DFT results

| compound | symmetry | functional | remark | calculated least direct gap [eV] |
|---|---|---|---|---|
| ErLiSSe | R3m | HSE06 | 4f levels left out | 3.81 |